Computed values

nitrogen at a Σ7 (321)[-111] symmetrical tilt grain boundary in face-centered cubic rhodium, 1.23 at/nm² of solute
functional: DFT-PBEsol
remark: the same calculation in r2SCAN missed its lab check
min. E_seg, E(most stable segregation site) − E(most stable site in bulk Rh): -0.92 eV